Computed values

formula, system, theory, remark, result
amorphous Al2O3 with 7.2 OH per nm², "reaction [C2H5S]* + MoCl5 → Cl* + [C2H5S]MoCl4 at a full inhibitor layer of ethanethiol (bound by EtSH + OH* → C2H5S* + H2O; 4.5 per nm²), less one molecule per cell,, 1.11 nm² cell, gas at 10 Pa", transition-state theory on r2SCAN+rVV10, "not checked against measurements; from a constrained structure, not a true saddle; one patch of a glass that a learned potential made; the slab has a lower form; with estimated vibrations", "log₁₀ of the net reaction rate per surface site (s⁻¹) at 250 °C, side reactions ignored 3.8; log₁₀ of the net reaction rate per surface site (s⁻¹) at 400 °C, side reactions ignored 2.9; log₁₀ of the net reaction rate per surface site (s⁻¹) at 550 °C, side reactions ignored 2.1"
non-crystalline SiO2 with 4.1 surface OH groups per square nanometer, "reaction [C2H3O2]* + Hf(MeCp)2Me2 → Me* + [C2H3O2]Hf(MeCp)2Me (Hf(MeCp)2Me2 = dimethylbis(methylcyclopentadienyl)hafnium) at a full inhibitor layer of acetic acid (bound by AcOH + OH* → C2H3O2* + H2O; 3.4 per nm²), at a gas pressure of 10 Pa, in a 1.45 nm² simulation cell", transition-state theory on HSE06-D3(BJ)//r2SCAN+rVV10, not checked against measurements; an unconfirmed saddle; one patch of a glass that a learned potential made; the separated products may be too high; the slab has a lower form; with estimated vibrations, "log₁₀ of the net reaction rate per surface site (s⁻¹) at 150 °C, side reactions ignored -10.1; log₁₀ of the net reaction rate per surface site (s⁻¹) at 250 °C, side reactions ignored -8.6; log₁₀ of the net reaction rate per surface site (s⁻¹) at 350 °C, side reactions ignored -7.6"
a-Si3N4 with an areal density of 4.3 per nm² for NH2 and 4.3 per nm² for NH, "reaction Mo(CO)6 → MoC6O6(NH2)* (in which the surface's Si-N bond parts, with what it took from the surface in brackets) at a full inhibitor layer of CF3COOH (bound by CF3COOH + NH2* → C2O2F3* + NH3; 3.4 per nm²), at a gas pressure of 10 Pa, in a 1.16 nm² simulation cell", transition-state theory on ωB97M-V//r2SCAN+rVV10, not checked against measurements; its edge-sharing tetrahedra may be unusually reactive; one patch of a glass that a learned potential made; the slab has a lower form; with estimated vibrations, "log₁₀ of the net reaction rate per surface site (s⁻¹) at 150 °C, side reactions ignored -22.1; log₁₀ of the net reaction rate per surface site (s⁻¹) at 250 °C, side reactions ignored -17.9; log₁₀ of the net reaction rate per surface site (s⁻¹) at 350 °C, side reactions ignored -15.1"
non-crystalline HfO2 with 6.7 surface OH groups per square nanometer, "reaction O-H* + HfCp(NMe2)3 → O-Hf(C5H5)(NMe2)2* + HNMe2 (HfCp(NMe2)3 = (cyclopentadienyl)tris(dimethylamido)hafnium) at a full inhibitor layer of hexanethiol (bound by HexSH + OH* → C6H13S* + H2O; 4.2 per nm²), less one molecule per cell,, at a gas pressure of 10 Pa, in a 1.19 nm² simulation cell", transition-state theory on HSE06-D3(BJ)//r2SCAN+rVV10, "not checked against measurements; a surface atom is drawn up, over an unknown barrier; an unconfirmed saddle; one patch of a glass that a learned potential made; with estimated vibrations", "log₁₀ of the net reaction rate per surface site (s⁻¹) at 150 °C, side reactions ignored -18.2; log₁₀ of the net reaction rate per surface site (s⁻¹) at 250 °C, side reactions ignored -16.1; log₁₀ of the net reaction rate per surface site (s⁻¹) at 350 °C, side reactions ignored -14.7"
bare Ru(0001) surface, "reaction Hf(NMe2)4 → Hf(NMe2)3* + NMe2* (Hf(NMe2)4 = tetrakis(dimethylamido)hafnium) at a full inhibitor layer of methanesulfonic acid (bound by MeSO3H → CH3SO3* + ½ H2; 5.7 per nm²), at a gas pressure of 10 Pa, in a 1.57 nm² simulation cell", transition-state theory on rev-vdW-DF2//r2SCAN+rVV10, "not checked against measurements; a structure isn't fully relaxed; an inhibitor lifts off the surface, over an unknown barrier; from a constrained structure, not a true saddle; includes a rearrangement of the surface; the final products' energy is unknown; the inhibitors move aside, over an unknown barrier; with estimated vibrations", "log₁₀ of the net reaction rate per surface site (s⁻¹) at 150 °C, side reactions ignored -46.0; log₁₀ of the net reaction rate per surface site (s⁻¹) at 250 °C, side reactions ignored -38.5; log₁₀ of the net reaction rate per surface site (s⁻¹) at 350 °C, side reactions ignored -33.4"
bare TiN(100), "reaction [C4H7O]* + MoF6 → F* + [C4H7O]MoF5* at a full inhibitor layer of butanal (bound by butanal → C4H7O* + ½ H2; 5.6 per nm²), 1.78 nm² cell, gas at 10 Pa", transition-state theory on optB88-vdW//r2SCAN+rVV10, "not checked against measurements; from a constrained structure, not a true saddle; its electronic state is in doubt; other bonds change too; the adsorbed precursor is ionized, so this holds only at about one per cell; the top may be a constrained point on the way into the layer; with estimated vibrations", "log₁₀ of the net reaction rate per surface site (s⁻¹) at 250 °C, side reactions ignored -0.3; log₁₀ of the net reaction rate per surface site (s⁻¹) at 400 °C, side reactions ignored 0.5; log₁₀ of the net reaction rate per surface site (s⁻¹) at 550 °C, side reactions ignored -0.2"
bare W(110) surface, "reaction MoCl5 → MoCl4* + Cl* at a full inhibitor layer of acetic acid (bound by AcOH → C2H3O2* + ½ H2; 7.4 per nm²), at a gas pressure of 10 Pa, in a 1.48 nm² simulation cell", transition-state theory on optB88-vdW//r2SCAN+rVV10, "not checked against measurements; each molecule is taken to wait as the bound ion; from a constrained structure, not a true saddle; the adsorbed precursor is ionized, so this holds only at about one per cell; the final products' energy is unknown; the inhibitors move aside, over an unknown barrier; with estimated vibrations", "log₁₀ of the net reaction rate per surface site (s⁻¹) at 250 °C, side reactions ignored -29.8; log₁₀ of the net reaction rate per surface site (s⁻¹) at 400 °C, side reactions ignored -21.9; log₁₀ of the net reaction rate per surface site (s⁻¹) at 550 °C, side reactions ignored -18.2"